Simulation summary

According to r2SCAN+U, hafnium titanate(110) surface in P2/c has a surface energy of 1.42 J/m².
At the DFT (r2SCAN) level, the (021) surface of LiAl16Te8S16 in Cm (remark: perhaps lowered by a distortion) shows a surface energy of 0.45 J/m².
According to DFT (r2SCAN), Al₅P₃Te₃(13-3) surface in Cc has a surface energy of 0.66 J/m².
According to DFT (r2SCAN), Ti₃Cu₄Sn₄(111) surface in P-42m (remark: may be polar) has a surface energy of 1.41 J/m².
According to DFT (r2SCAN), the (010) surface of Li2BaSrP2 in Pnnm has a surface energy of 0.59 J/m².
At the r2SCAN+rVV10 level, the (10-11) surface of CsTbS2 in R-3m shows a surface energy of 0.62 J/m².
At the DFT (r2SCAN) level, Ba₃Pd₂(10-11) surface in R-3 shows a surface energy of 0.41 J/m².
According to DFT (r2SCAN), V₃W₂Re₂Os₂Al(114) surface in I4/mmm has a surface energy of 3.63 J/m².
According to DFT (r2SCAN), Mg₂HfN₃(10-1) surface in C2/m has a surface energy of 0.73 J/m².
At the r2SCAN+rVV10 level, YBiTe₃(0001) surface in R3m shows a surface energy of 0.18 J/m².
According to DFT (r2SCAN), β-silver orthovanadate(110) surface has a surface energy of 0.46 J/m².
According to r2SCAN+rVV10, BaCuInS₃(110) surface in Pna2₁ has a surface energy of 0.42 J/m².
According to r2SCAN+rVV10, Y₄O₃I₄(013) surface in Pmm2 (remark: may be polar) has a surface energy of 0.49 J/m².
According to DFT (r2SCAN), Mg₁₅Te₄Se₁₁(10-2) surface in P2₁ has a surface energy of 0.45 J/m².
According to DFT (r2SCAN), C15 CuBe₂(210) surface has a surface energy of 2.56 J/m².
According to DFT (r2SCAN), L21 Co₂NbAl(111) surface has a surface energy of 2.99 J/m².